Simulation summary

- InNbP4Rb4 (space group I222, no. 23), temperature: 900, bands: hse06, carriers: holes, doping: 19: strained cells' stresses (r2SCAN) longitudinal elastic stiffness given to AMSET 37 GPa
- Sc4Pd (space group I4/mmm): r2SCAN+rVV10 net spin moment 0.0 μ_B/atom
- Ta2VO6 (space group P42/mnm), temperature: 300: Boltzmann equation in r2SCAN+U (remark: without scattering by spins) r2SCAN+U direction-averaged lattice thermal conductivity κ_L at 300 K 9.90 W/m·K, smallest principal value of the lattice thermal conductivity tensor at 300 K from the Boltzmann transport equation with r²SCAN+U 9.06 W/m·K, lattice thermal conductivity anisotropy κ_max/κ_min at 300 K (r2SCAN+U, BTE) 1.14
- CuIr2Ni2 (space group C2/m, no. 12): a learned potential, on a structure that the potential relaxed and DFT didn't volume after relaxation with a machine-learning interatomic potential instead of DFT 12.25 Å^3/atom, E_f (MLIP energy and geometry, not DFT-relaxed) 0.049 eV/atom, energy relative to competing phases from a machine-learning potential, on a geometry optimized with the potential but not with DFT 89 meV/atom
- MgSn2O3 (space group Pnma): r2SCAN volume per atom 16 Å^3/atom
- Co3Sb12TlZn (space group R-3, no. 148): r2SCAN theoretical bandgap 0.0 eV
- Er2Mo2O7 (space group P1, no. 1): r2SCAN+U heat of formation -2.9 eV/atom
- Ag2FeMnNi4O24P6Pd2 (space group C2, no. 5): r2SCAN+U (remark: the magnetic order is undecided) largest local moment 4.29 Bohr magnetons, volume magnetization μ_0M 0.03 T, E(lowest non-FM order) − E(FM) -1.8 meV per magnetic atom
- Ru4SnGe3 (space group R3): r2SCAN mass density 10.21 g cm⁻³, energy above the lowest-energy combination of other phases 63 meV/atom, cohesive energy of the solid 5.18 eV/atom
- HfSbZr(101) (space group Pnma, no. 62): r2SCAN surface energy 1.4 J/m^2
- BN (boron nitride) (space group F-43m, no. 216): LDA K_0 403 GPa; vs expt.: bulk modulus = 398.6 GPa (c-BN)
- F3GeRb (space group R3m, no. 160): r2SCAN heat of formation -2.6 eV/atom
- RbInSe2 (rubidium indium diselenide) (space group I4/mcm, no. 140): r2SCAN+rVV10 heat of formation -1.1 eV/atom
- CoSb3Zr5(10-10) (space group P6_3/mcm, no. 193), nonmagnetic calculation: PBEsol workfunction 4.2 eV
- FeNbO6Pb2 (space group R3, no. 146): r2SCAN+U heat of formation -2.0 eV/atom
- As2Sn5Te2 (space group P-3m1, no. 164): r2SCAN, for the best-conducting or the mean polarisation (remark: above a zero of ε1 at 0.28 eV that is too damped to count) energy of the first plasmon for the polarisation of highest conductivity or averaged over polarisations 15.28 eV